First-principles data

Q: What does hybrid DFT (HSE06) give for orthorhombic Cu9AlIn2 in Immm (remark: doubtful: it includes the strain energy of another functional's geometry)?
A: The energy of mixing from Cu3Al and Cu3In in the Fm-3m structure is -0.560 meV/atom.